DFT results

DFT-PBEsol run on GaNi₂Co [P4/mmm] finished: elastic tensor component C12 = 194.6 GPa, elastic tensor component C13 = 175.6 GPa, elastic tensor component C33 = 287.7 GPa, elastic tensor component C44 = 126.1 GPa, maximum local spin moment = 1.231 Bohr magnetons, Poisson's ratio (Voigt–Reuss–Hill average) = 0.334
r²SCAN+D3(BJ) run on ordered In₀.₇₅Ga₀.₂₅SeI [P1] finished: conduction-band effective mass = 0.25 mₑ
DFT-HSE06 run on ZnAgNaSiTe₄ [I4̄] finished: E_form = -0.45 eV per atom
mTASK run on Cd₃LiRbO₄ [Cm] finished: conduction-band effective mass = 0.33 mₑ
rVV10 run on ordered GeSSe₀.₅Te₀.₅ [P3m1], in the unit cell of Sn₂S₂SeTe finished: frequency of the lowest Γ-point optical mode (negative values denote imaginary frequencies) = -38.60 cm⁻¹
DFT-r2SCAN run on FeZn₅V₂ [C222] (remark: without LO-TO splitting) finished: ω_max(Γ) = 277 cm⁻¹
mBEEF run on RuGe2 [C2/m] finished: atomic volume = 15.2 A^3/atom
DFT-PBEsol run on ScPd2Ga2 [P-3m1] finished: mean density of states in a window of roughly ±0.2 eV centred on EF = 0.323 states/eV per atom, G_Hill = 31.38 GPa, Hill-averaged Young's modulus = 86.56 GPa, elastic tensor component C11 = 171.8 GPa, elastic tensor component C12 = 74.15 GPa, elastic tensor component C13 = 87.39 GPa